compound  space group  system  functional  remark  result
BaSr₂CaTa₂O₉  P3̄m1  -  DFT-PBEsol  doubtful  mh* (harmonic average over directions) 1.362 mₑ
CaAg₂GeSi  I4mm  -  HSE12+SOC  -  electronic DOS in a window of about ±0.2 eV centered on the Fermi energy 0.244 states/eV per atom
CsAgSi₂  P4₂/mmc  -  hybrid DFT (HSE06)  -  computed electronic band gap 1.23 eV
Cs₂LiAuF₆  I4/mmm  strained +2.25% in shear between [110] and [001]  r2SCAN+D3(BJ)  without LO-TO splitting  maximum zone-center phonon frequency (no LO-TO splitting) 590 cm⁻¹
LaZnSi  P63/mmc  -  DFT-PBEsol  -  incompressibility 84 GPa
BeAg₂PbTe₃Se  P1  -  DFT (r2SCAN)  -  average volume per atom 29.6 Å³/atom
Mo3Cr  Immm  +1% biaxial strain in the (001) plane  SevenNet-0 (machine-learned potential)  doubtful: it relaxed to a cell whose proportions differ from the given one's by over 8%  minimum optical phonon frequency ω_min at the Γ point (imaginary modes negative) 112.5 cm⁻¹
In₄NAs₃  P3m1  -  DFT (r2SCAN)  -  electronic DOS in a window of about ±0.2 eV centered on the Fermi energy 0.074 states/eV per atom
CaB₂HfO₆  R3̄c  biaxially strained by -3.6% in the (0001) plane  DFT-PBEsol  without LO-TO splitting  maximum zone-center phonon frequency (no LO-TO splitting) 1278 cm⁻¹
indium metal (In)  Cmcm  -  DFT-PBEsol  doubtful  mean Fermi speed 13.55 10⁵ m/s
MgGa₂  P6/mmm  -  DFT-PBEsol  -  minimum optical phonon frequency ω_min at the Γ point (imaginary modes negative) 55.81 cm⁻¹
orthorhombic platinum monosilicide  -  -  SevenNet-l3i5 (machine-learned potential)  -  minimum optical phonon frequency ω_min at the Γ point (imaginary modes negative) -42.74 cm⁻¹